DFT results

Formula	System	Theory	Remark	Overall reaction energy per atom removed [eV]
β-ZrF4(100) + 1 ZrF4 unit	reaction Zr* + 4 F* + 2 pyridine(g) → ZrF4(py)2(g) (py = pyridine) at the added Zr atom (originally bonded to 6 F), periodic surface cell, 1.54 nm² in area	ωB97M-V//r²SCAN+rVV10	not checked against measurements	-0.12
α-AlF3(11-20)	reaction Al* + 3 F* + 2 SiCl4(g) → Al vacancy + AlFCl2(g) + 2 SiFCl3(g) at a top Al atom (originally bonded to 5 F), 1.39 nm² cell	rev-vdW-DF2//r²SCAN+rVV10	r2SCAN+rVV10 missed its lab check on which materials etch	3.04
fluorinated α-Al2O3(0001), θ(F) = 15.3 nm⁻²	reaction Al* + 3 F* + 3 Si(CH3)3(OCH3)(g) → Al vacancy + Al(OCH3)3(g) + 3 SiF(CH3)3(g) at a top Al atom (originally bonded to 3 O and 3 F), periodic surface cell, 1.37 nm² in area	HSE06-D3(BJ)//r²SCAN+rVV10	r2SCAN+rVV10 missed its lab check on which materials etch	4.55
F-terminated m-HfO2(-111) (18.3 F nm⁻²)	reaction Hf* + 4 F* + CH3COOH(g) → Hf vacancy + HfF3(CH3COO)(g) + HF(g) at a top Hf atom (originally bonded to already come out onto the surface, 6.3 Å from its site, and has 6 F), after surface restructuring, in a cell of 1.31 nm²	r²SCAN+rVV10	this method missed its lab check on which materials etch; the surface has many rebuilt forms, and lower ones may exist; the surface is metastable, as it has a lower form	2.90